| formula | case | method | remark | result |
|---|---|---|---|---|
| α-cristobalite SiO2(101) with 4.9 single silanols per nm² | band of the bend of OH bonded to Hf and Si (one mode per cell) at the reacting site after the step O-H* + HfBr4 → O-HfBr3* + HBr, 1.6 nm² cell | rev-vdW-DF2 | not checked against measurements; the product may have lower forms | infrared intensity (per cell, field normal to the surface) 110 km/mol |
| H-covered Si(001)-2×1 | band of the Si-H stretch of SiH bonded to three Si (2 modes per cell) at the reacting site after the step H* + H* → H2(g) (with one atom from each of two neighbouring top atoms that aren't dimerised (SiH-H and SiH-H); each site atom also has an outer H), 2.4 nm² cell | PBEsol | not checked against measurements; the product may have lower forms; rough, from few k-points | infrared intensity (per cell, summed over both in-plane directions) 37 km/mol |